DFT results

[DFT (PBEsol)] MoW3O12 (space group Pmm2, orthorhombic), under uniaxial strain of +2.4% in the [010] direction (remark: doubtful: the gap is so narrow that the bands may be crossed or inverted): computed band gap = 0.14 eV
[optB86b-vdW] PbSiCSn (space group R3m, rhombohedral): computed band gap = 0.00 eV